{"compound": "clean (10-10) facet of wurtzite-structure ZnO", "system": "reaction Zn* + 2 HCOOH(g) → Zn vacancy holding 2 H + Zn(HCOO)2(g) at a top Zn atom (originally bonded to 3 O), 1.34 nm² cell", "method": "r2SCAN+rVV10", "remark": "this method missed its lab check on which materials etch", "overall reaction energy per atom removed [eV]": -0.32}
{"compound": "LaF3(0001)", "system": "reaction La* + 3 F* + SiCl4(g) → La vacancy + LaF2Cl(g) + SiFCl3(g) at a top La atom (originally bonded to 9 F), 1.33 nm² cell", "method": "HSE06-D3(BJ)//r2SCAN+rVV10", "remark": "r2SCAN+rVV10 missed its lab check on which materials etch", "overall reaction energy per atom removed [eV]": 5.38}
{"compound": "gas-phase reaction BHBr2 → BHBr + Br", "method": "ωB97M(2)//PBE0-D3(BJ)", "remark": "not checked against measurements", "bond dissociation enthalpy at 298 K [kJ/mol]": 432.1}
{"compound": "Al2O3 glass", "system": "one He atom, at one cell's lowest site, centred 2.59 Å from the nearest atom of the undisturbed glass, closest contact He to O 2.63 Å", "method": "PBE0-D3(BJ) on r2SCAN+rVV10 geometries", "remark": "not checked against measurements; a learned potential made the glass", "solution energy (from the free gas, negative if bound) [eV]": 0.05}
{"compound": "quartz (silicon(IV) oxide)", "space_group": "P3221, #154", "system": "magnesium at the silicon position paired with fluorine at the oxygen position, charge -1, atom: O with 1 Si at 1.56 Å and 1 Mg at 1.86 Å, 1.9 Å from the defect", "method": "DFT (r2SCAN)", "Bader charge of O (ground state) [e]": -1.58, "change in the Bader charge of O (from the perfect crystal) [e]": 0.04}
{"compound": "the gas-phase ligand exchange Si(CH3)3(N(CH3)2) + SiH2Cl2 → SiCl(CH3)3 + SiH2ClN(CH3)2", "method": "transition-state theory with Eckart tunneling on PBE0-D3(BJ)//ωB97X-D3(BJ)", "remark": "not checked against measurements", "log10 of the rate constant in cm³ molecule⁻¹ s⁻¹ (100 °C, high-pressure limit)": -28.0, "log10 of the rate constant in cm³ molecule⁻¹ s⁻¹ (200 °C, high-pressure limit)": -25.6, "log10 of the rate constant in cm³ molecule⁻¹ s⁻¹ (300 °C, high-pressure limit)": -24.1, "log10 of the rate constant in cm³ molecule⁻¹ s⁻¹ (400 °C, high-pressure limit)": -22.9}
{"compound": "interstitially incorporated Na in amorphous SiO2", "system": "Fermi level at mid-gap", "method": "HSE06 on r2SCAN geometries", "remark": "not checked against measurements; a learned potential made the glass", "most stable charge state [e]": 1}
{"compound": "ordered Mg0.125Zn0.875Se", "space_group": "F-43m, #216", "system": "lanthanum at the magnesium position, an ordered alloy", "method": "r2SCAN with HSE06 band edges + a hydrogenic model with r2SCAN's band mass", "remark": "less sure for a partly filled d or f shell; the host's gap may be too narrow; this method missed its lab check", "transition level above valence band (+1/0) [eV]": 2.47, "transition level below conduction band (+1/0) [eV]": 0.02}
{"compound": "TiSi2(001) (Strukturbericht C54, clean surface)", "system": "F atom (bonded to C; one of 2 alike) of intact adsorbed CHF3, coverage 0.64 per nm²", "method": "PBEsol ΔSCF on r2SCAN+rVV10 geometries", "remark": "its lab check passed, but had no case like this; the thin slab distorts; the surface is metastable, as it has a lower form", "core-level F 1s binding energy (from the Fermi level, calibrated to one measured line) [eV]": 689.36}
{"compound": "amorphous InGaZnO4 (cooled at 3 K/ps)", "system": "Zn atom (bonded to 4 O; 2.54 Å from the defect) at an O vacancy (charge +2; the missing O was bonded to 1 In, 1 Ga and 2 Zn; nearest metals Ga at 1.9 Å, In at 2.1 Å, Zn at 2.5 Å, Zn at 2.5 Å and In at 3.7 Å)", "method": "LAK on r2SCAN geometries", "remark": "such values missed their lab check; a learned potential made the glass", "quadrupole coupling C_Q of ⁶⁷Zn [MHz]": 43.2}
{"compound": "amorphous Ta2O5 with 4.7 OH per nm²", "system": "reaction C6H6N* + H2 → aniline + H* at a full inhibitor layer of aniline (bound by aniline + OH* → C6H6N* + H2O; 3.9 per nm²), 1.27 nm² cell, gas at 10 Pa", "method": "transition-state theory on ωB97M-V//r2SCAN+rVV10", "remark": "r2SCAN+rVV10 missed its lab check on layers' densities and losses; one patch of a glass that a learned potential made; the loss may only thin the layer; the slab has a lower form", "log10 of the net rate per site in s⁻¹, ignoring competing reactions (150 °C)": -15.2, "log10 of the net rate per site in s⁻¹, ignoring competing reactions (250 °C)": -11.8, "log10 of the net rate per site in s⁻¹, ignoring competing reactions (350 °C)": -9.5, "log10 of the net rate per site in s⁻¹, ignoring competing reactions (450 °C)": -7.8}
{"compound": "Al(Me-amd)I2 on NiAl(110), mixed Al/Ni termination", "system": "Me-amd: N,N'-dimethylacetamidinate", "method": "rev-vdW-DF2", "remark": "this method missed its lab check on binding energies; some starts fell apart, so it may be short-lived", "harmonic free energy of adsorption at 10 Pa (200 °C) [eV]": -0.08, "harmonic free energy of adsorption at 10 Pa (300 °C) [eV]": 0.26, "harmonic free energy of adsorption at 10 Pa (400 °C) [eV]": 0.60}
{"compound": "freestanding AlN thin film with (11-20) orientation and 10 cation layers derived from the wurtzite structure (P63mc)", "system": "at +2% biaxial strain, bare", "method": "r2SCAN+rVV10", "remark": "the same calculation in HSE06 missed its lab check; the k-mesh can miss a band edge", "ionisation energy (from the bulk band edge, mean of both faces) [eV]": 6.32}
{"compound": "the gas-phase dissociation nPrOH⁺ → CH3CH2CHOH⁺ + H", "system": "parent molecule: 1-propanol", "method": "ωB97M-V//ωB97X-D3(BJ)", "remark": "not checked against measurements", "dissociation energy at 0 K [eV]": 0.68}
{"compound": "(212) twin boundary in monoclinic HfO2", "method": "DFT (r2SCAN)", "remark": "not checked against measurements", "work of separation [J/m²]": 1.70}
{"compound": "the gas-phase protolysis SiCl(CH3)3 + N2H4 → Si(CH3)3(NHNH2) + HCl", "method": "ωB97M-V//ωB97X-D3(BJ)", "remark": "this method missed its lab check on activation energies", "activation enthalpy at 298 K (from separated reactants, singlet path) [kJ/mol]": 67.5}
{"compound": "gas-phase reaction InMe2(NHEt) → InMe2(NH2) + C2H4", "method": "PBE0-D3(BJ)", "magnitude of the transition state's imaginary frequency [cm-1]": 1081, "C-H distance in the transition state (breaking bond) [Å]": 1.703, "N-C distance in the transition state (breaking bond) [Å]": 1.537, "N-H distance in the transition state (forming bond) [Å]": 1.155}
{"compound": "beta-Ga2O3", "space_group": "C2/m", "system": "vacancy of Ga, charge +2, spin 3/2, on the Ga site with 4 O at a mean 1.84 Å, about C1 symmetry, nucleus: Ga with 6 O at 1.92 to 2.09 Å, 2.0 Å from the atom with the most spin", "method": "DD-PBE0 on HSE06 geometries", "remark": "a lower, rearranged state exists; the state is in doubt; the ground state is unsure; the isotropic part lacks core polarization", "isotropic ⁶⁹Ga hyperfine coupling a [MHz]": -25.5, "axial ⁶⁹Ga hyperfine coupling b (A∥ = a + 2b) [MHz]": -0.30}
{"compound": "Rh(cyclo[C(CHCH3)CHCHCHCH]) adsorbed on Rh(211)", "method": "rev-vdW-DF2", "remark": "this method missed its lab check", "formation energy (against Rh(s), CH4(g) and H2(g)) [eV]": 4.90}
{"compound": "amorphous In-Ga-Zn oxide (In:Ga:Zn = 1:2:1)", "system": "In atom (with a share of the trapped electrons; neighbours O at 2.22, 2.23 and 2.45 Å; nearest metal Ga at 2.95 Å; 2.9 Å from the defect) at interstitial H (charge -1; as a hydroxyl; nearest metals Ga at 2.3 Å, In at 2.5 Å, Ga at 2.6 Å, In at 2.8 Å and Ga at 2.9 Å)", "method": "DFT (r2SCAN)", "remark": "a learned potential made the glass; it may ionize in a larger cell; metals trap two of the electrons, and in HSE06 such forms are almost never as stable as charge +1; includes a lasting rearrangement of the glass", "gain of s electrons in the atom's sphere (relative to the same atom without the defect)": 0.36}
{"compound": "Sc-doped wurtzite GaN with Sc on 8.33% of cation sites", "system": "(0001) film at +3% biaxial strain, one quasi-random Ga44Sc4N48 cell", "method": "HSE06 on r2SCAN+rVV10 geometries", "remark": "this method missed its lab check", "computed band gap (counting any defect levels) [eV]": 3.0}
{"compound": "splitting of SiH3CH3* into CH3* and SiH3* on the scandium/silicon-terminated (010) face of ScSi (c the shortest axis, b the longest)", "method": "harmonic transition-state theory on RPBE//rev-vdW-DF2", "log10 of the forward rate constant in s⁻¹ (200 °C)": 7.0, "log10 of the forward rate constant in s⁻¹ (300 °C)": 8.1, "log10 of the forward rate constant in s⁻¹ (400 °C)": 8.9, "log10 of the reaction probability per collision from the gas (300 °C)": -3.7}
{"compound": "clean RuAl(110)", "system": "C atom (bonded to 2 C and 2 Co) of intact adsorbed dicobalt hexacarbonyl tert-butylacetylene, coverage 1.00 per nm²", "method": "PBEsol ΔSCF on r2SCAN+rVV10 geometries", "remark": "not checked against measurements; at best metastable, as a reacted form is lower", "core-level C 1s binding-energy shift (relative to C bonded to 2 C and 2 Co in gaseous CCTBA, after adding the adsorbate-free surface's work function) [eV]": -1.82}
{"compound": "transfer of one H atom from adsorbed cyclo[CCHCHCHCH] to the surface, giving cyclo[CCCHCHCH]*, on the aluminum-terminated (110) facet of Al3Ta", "method": "harmonic transition-state theory on rev-vdW-DF2", "remark": "this method missed its lab check on barriers", "log10 of the forward rate constant in s⁻¹ (200 °C)": 2.0, "log10 of the forward rate constant in s⁻¹ (300 °C)": 3.9, "log10 of the forward rate constant in s⁻¹ (400 °C)": 5.3, "log10 of the backward rate constant in s⁻¹ (300 °C, per site at unit coverages)": 7.7}
{"compound": "F occupying the oxygen site in amorphous 2:3:1 In-Ga-Zn oxide", "system": "at an O site originally bonded to Ga at 1.88 Å, Ga at 2.02 Å, Zn at 2.12 Å, In at 2.22 Å", "method": "HISS", "remark": "a learned potential made the glass; not checked against measurements; one site in one model", "transition level below conduction band (+1/-1) [eV]": -0.59}
{"compound": "vacuum-separated ZrO2 (-111) slab containing 5 cation layers and constructed from the monoclinic structure (space group P21/c)", "system": "with 3 NH3 taken up on each face per 44 Å² cell", "method": "r2SCAN+rVV10", "remark": "not checked against measurements", "surface stress along the cell's 6.76 Å edge (positive if tensile) [N/m]": 0.73, "surface stress perpendicular to the cell's 6.76 Å edge (positive if tensile) [N/m]": 0.52, "magnitude of the shear surface stress along the cell's 6.76 Å edge [N/m]": 0.15}
{"compound": "amorphous SiO2 with one OH group per six Si atoms (Si36O75H6 model)", "system": "one Xe atom", "method": "r2SCAN+rVV10", "remark": "not checked against measurements; the glass is a bond-switching model", "barrier to permeation (highest point of the easiest path through the glass, relative to the free gas, median over 5 cells) [eV]": 1.79, "barrier to permeation with zero-point energy (highest point of the easiest path through the glass, relative to the free gas, median over 5 cells) [eV]": 1.81, "barrier to diffusion (highest point of the easiest path through the glass, relative to the lowest site, median over 5 cells) [eV]": 2.21, "barrier to diffusion with zero-point energy (highest point of the easiest path through the glass, relative to the lowest site, median over 5 cells) [eV]": 2.21}
{"compound": "P + In system (two neutral atoms in free space)", "system": "lowest electronic state found, relative to the separate atoms", "method": "scalar-relativistic CCSD(T)", "remark": "not checked against measurements", "interaction energy (1.2 Å apart) [eV]": 46.93, "interaction energy (1.3 Å apart) [eV]": 30.95, "interaction energy (1.4 Å apart) [eV]": 20.26, "interaction energy (1.5 Å apart) [eV]": 12.96, "interaction energy (1.6 Å apart) [eV]": 7.949, "interaction energy (1.8 Å apart) [eV]": 2.283}
{"compound": "the gas-phase dissociative ionization e⁻ + LaH(NHMe)2 → La(NHMe)2 + H⁺ + 2 e⁻", "method": "r2SCAN-D4//ωB97X-D3(BJ)", "remark": "not checked against measurements", "thermochemical threshold energy at 0 K [eV]": 16.43}
{"compound": "clean Co(0001)", "system": "reaction Ru(tmm)(CO)3 → C7H5O3Ru* + H* (by C-H scission; Ru(tmm)(CO)3 = tricarbonyl(trimethylenemethane)ruthenium) at a full inhibitor layer of aniline (bound by aniline → C6H6N* + ½ H2; 2.0 per nm²), 1.47 nm² cell", "method": "r2SCAN+rVV10", "remark": "not checked against measurements; the inhibitors move aside, over an unknown barrier", "reaction energy (from the separated reactants to the adsorbed products) [eV]": -1.93}
{"compound": "*SiH3I → *SiH3 + *I on the Ni/Si-terminated NiSi(111) facet", "method": "rev-vdW-DF2", "remark": "the saddle is mainly another motion than the bond's breaking", "Si-I distance in the transition state (breaking bond) [Å]": 2.50, "magnitude of the transition state's imaginary frequency (rigid slab) [cm-1]": 68, "net Bader charge on the adsorbate in the transition state [e]": 0.01, "zero-point correction to the forward barrier [eV]": -0.02}
{"compound": "clean Cu(111)", "system": "tricarbonyl(trimethylenemethane)ruthenium adsorbed on a full inhibitor layer of diethyl sulfide (bound by Et2S → C4H9S* + ½ H2; 2.7 per nm²), 1.48 nm² cell", "method": "rev-vdW-DF2//r2SCAN+rVV10", "remark": "not checked against measurements", "molecular adsorption energy (negative if bound) [eV]": -0.32}